First-principles data

According to DFT (r2SCAN), Ba4P2O in #64 (+1% biaxial strain in the (001) plane) has an energy relative to the unstrained cell of 1.163 meV/atom and a mean in-plane stress, positive in tension of 0.582 GPa.

At the r²SCAN+SOC level, Ga2InSb3 in #186 shows a formation energy of -0.20 eV/atom.